monoclinic Cd2Sn2S3Se in Cm | vdW-DF3-opt1 (remark: doubtful: it includes the strain energy of another functional's geometry) | energy of formation -0.55 eV per atom